Calculated properties

polar Pca2₁ Hf₀.₅Zr₀.₅O₂ with cation-site La and anion-site H fractions of 3.12% and 1.56% respectively, no applied stress, one SQS realization with cell contents Zr₁₆Hf₁₅LaO₆₃H | r2SCAN+rVV10 | average AIM (Bader) charge of La 2.12 e | average AIM (Bader) charge of Hf 2.73 e | average AIM (Bader) charge of Zr 2.69 e | average AIM (Bader) charge of O -1.36 e | average AIM (Bader) charge of H -0.62 e